First-principles data

We ran GGA-PBEsol on MgPb₃S₄ (space group C2/m, #12) and found that its computed smallest direct gap is 1.079 eV.